Computed values

## theta-Al2O3 (C2/m), Hf on Al's site next to N on O's site, charge -1, spin 1/2, on the Al site with 6 O at a mean 1.93 Å and the O site with 4 Al at a mean 1.93 Å, about Cs symmetry, nucleus: Al with 6 O at 1.80 to 1.97 Å, 3.06 Å from the atom with the most spin, mean of 2 alike
HSE06 results
remark: the isotropic part lacks core polarization
²⁷Al principal hyperfine constant Aii (smallest in magnitude): 59.9 MHz
principal ²⁷Al hyperfine coupling of second-largest magnitude: 60.2 MHz
largest-magnitude principal component of A(²⁷Al): 65.3 MHz